Calculated properties

- non-defective Al-O bond near the SiO2-on-Al0.25Ga0.75N interface (polar faces), 0.1 Å into the amorphous SiO2 from interface 1, the metal face, (0001), of Al0.25Ga0.75N against SiO2, total charge 0, reaction: Al-O + H2 → Al-H + H-O: RPBE (remark: one path at one site in one model; the reactants have a lower arrangement; not checked against measurements) forward barrier height 0.57 eV, ΔE = E_final − E_initial 0.54 eV
- ordinary Si–O bond near the interface between the SiO2 film and Si0.5Ge0.5(001) strained to match Si, 0.6 Å into the Si0.5Ge0.5 from interface 1, total charge 0, reaction: Si-O + H2O → Si-OH + H-O: r2SCAN (remark: one path at one site in one model; not checked against measurements) forward barrier height 1.62 eV, energy of the transition state relative to the final state 0.55 eV, ΔE = E_final − E_initial 1.08 eV
- threefold-coordinated Si with back bonds to one Ge, one O and one Si near the interface of HfO2/SiO2 on Si-strained Si0.75Ge0.25(001), 0.6 Å into the Si0.75Ge0.25 from interface 1, the upper (001) face of Si0.75Ge0.25 against SiO2, total charge 0, reaction: Si• + H2O → Si-OH + H: r2SCAN (remark: one path at one site in one model; the released atom ends up bonded, not free; an end point may not be fully relaxed; the path dips below its start; not checked against measurements) forward barrier height 0.37 eV
- an As dangling bond (backed by one Al, one Ga and one In) near the interface of Al2O3 on As-terminated In0.5Ga0.5As(001), 1.0 Å into the In0.5Ga0.5As from interface 2, the lower As-terminated (001) face of In0.5Ga0.5As against Al2O3, total charge 0, reaction: As-H + NH3 → As-NH2 + H2: RPBE (remark: one path at one site in one model; not checked against measurements) forward barrier height 2.06 eV, energy of the transition state relative to the final state 1.04 eV, ΔE = E_final − E_initial 1.02 eV
- an O vacancy near the interface of amorphous Al2O3 on β-Ga2O3(-201), 6.0 Å into the β-Ga2O3 from interface 1, total charge +2, reaction: H in the O vacancy + H on a nearby anion → the vacancy + H2: HISS (remark: one path at one site in one model; not checked against measurements) forward barrier height 1.27 eV, energy of the transition state relative to the final state 0.64 eV, ΔE = E_final − E_initial 0.63 eV
- an O vacancy near the interface of SiO2 on the polar faces of 4H-SiC (model 3), 5.6 Å into the amorphous SiO2 from interface 1, the Si face, (0001), of 4H-SiC against SiO2, total charge 0, reaction: Si-Si + H2 → Si-H + H-Si: RPBE (remark: one path at one site in one model; may include a change elsewhere in the stack; not checked against measurements) forward barrier height 2.19 eV, energy of the transition state relative to the final state 3.06 eV, ΔE = E_final − E_initial -0.87 eV
- near-interface Si dangling-bond defect backed by one Si and two O in SiO2 on Si(110), 1.4 Å into the amorphous SiO2 from interface 1, total charge 0, reaction: Si-H + HCl → Si-Cl + H2: HISS (remark: one path at one site in one model; not checked against measurements) forward barrier height 1.47 eV
- Si₂Ge≡Ge• centre near the SiO2/relaxed Si0.75Ge0.25(001) interface, 1.4 Å into the Si0.75Ge0.25 from interface 1, total charge +1, reaction: Ge-H + H on an anion → bare Ge + H2: r2SCAN (remark: one path at one site in one model; the reactants have a lower arrangement; the same calculation in HSE06 missed its lab check) forward barrier height 0.05 eV, ΔE = E_final − E_initial -0.28 eV
- near-interface N dangling bond back-bonded to three Ga for SiO2 on polar GaN faces, 0.8 Å into the GaN from interface 2, the N face, (000-1), of GaN against SiO2, total charge 0, reaction: N-H + H′2 → N-H′ + HH′: RPBE (remark: one path at one site in one model; not checked against measurements) forward barrier height 2.20 eV, energy of the transition state relative to the final state 2.20 eV, ΔE = E_final − E_initial 0.00 eV
- •Si≡Si3 defect near the Al2O3/Si(001) interface, 0.5 Å into the Si from interface 2, the lower (001) face of Si against Al2O3, total charge 0, reaction: Si-H → bare Si + H on a nearby anion: RPBE (remark: one path at one site in one model; the same calculation in HSE06 missed its lab check) forward barrier height 1.63 eV, energy of the transition state relative to the final state 0.71 eV, ΔE = E_final − E_initial 0.92 eV
- a regular O atom near the interface of amorphous SiO2 on rutile SnO2(101), 5.8 Å into the amorphous SiO2 from interface 1, total charge +1, reaction: O-H → H on another O, sought towards the channel's middle: r2SCAN (remark: one path at one site in one model; not checked against measurements) forward barrier height 0.55 eV, energy of the transition state relative to the final state 1.05 eV, ΔE = E_final − E_initial -0.50 eV
- regular Al-Sn bond near the interface of amorphous Al2O3 on SnO(001), 0.7 Å into the SnO from interface 1, total charge 0, reaction: Al-Sn + NH3 → Al-NH2 + H-Sn: HISS (remark: one path at one site in one model; may include a change elsewhere in the stack; not checked against measurements) forward barrier height 3.01 eV, energy of the transition state relative to the final state 1.78 eV, ΔE = E_final − E_initial 1.23 eV
- a Ge dangling bond (backed by three Ge) near the interface of SiO2 on Ge(001), 1.1 Å into the Ge from interface 2, total charge 0, reaction: Ge• + HF → Ge-F + H: LC-ωPBE (remark: one path at one site in one model; a route with other bond changes is lower; not checked against measurements) forward barrier height 2.34 eV, energy of the transition state relative to the final state 0.80 eV